Calculated properties

formula & space group & system & theory & computed band gap [eV] & lab value \\
\hline
OsSi4P4 & P1, No. 1 & -1.5% uniaxial deformation along [010] & r²SCAN+rVV10+SOC & 1.43 & - \\
LiSeSbS & Pm, No. 6 & at the lattice parameters of LiSeAsS & WC & 0.00 & - \\
Ga3GeCN3 & Pm, No. 6 & at a pressure of 4.5 GPa & DFT (PBEsol) & 2.16 & - \\
V3W5 & Im-3m, No. 229 & under biaxial strain of +1.5% in the (110) plane, other dimensions fixed & hybrid DFT (HSE06) & 0.00 & - \\
Ta2MoN3 & R32, No. 155 & +2% [0001] uniaxial strain, lateral dimensions fixed & hybrid DFT (HSE06) & 0.00 & - \\
Hf2Se4I3Br & P1, No. 1 & - & HSE06+D3(BJ) & 1.92 & - \\
LiBaSF & P4/nmm, No. 129 & - & hybrid DFT (HSE06) & 4.65 & - \\
LuCoPO & P4/nmm, No. 129 & under biaxial strain of +1.5% in the (001) plane, other dimensions fixed & hybrid DFT (HSE06) & 0.00 & - \\
HfAl2Si & I-4m2 & - & DFT (r2SCAN) & 0.00 & - \\
Mg2ZnY2Mn & I4mm, No. 107 & - & DFT (PBEsol) & 0.00 & - \\
BaLaAg2Zn2 & P-3m1, No. 164 & - & hybrid DFT (HSE06) & 0.00 & - \\
isokite (CaMgPO4F) & - & - & PBEsol0 & 8.47 & - \\
InAs & Cmc21 & - & AM05 & 0.00 & InAs (F-43m): band gap 0.35 eV (bulk) \\
LaNiN & P42/mmc, No. 131 & - & hybrid DFT (HSE06) & 0.00 & - \\
NbW3CN3 & Pmm2, No. 25 & - & DFT (r2SCAN) & 0.00 & - \\
ZnIn2SnO6 & R-3, No. 148 & - & DD-RSH-CAM & 4.14 & - \\